Calculated properties

Formula  Symmetry  Case  Functional  Remark  Direct multiphonon capture cross-section at 300 K (electron capture at charge 0) [cm²]
diamond cubic silicon  Fd-3m, no. 227  pair made of O in an interstitial position and substitutional N (O_i–N_Si), net spin 1 μB at charge 0 and 0 μB at charge -1  HISS + one-dimensional multiphonon theory with HSE06 coupling  such values missed their lab check badly, and real capture can be far faster  2e-14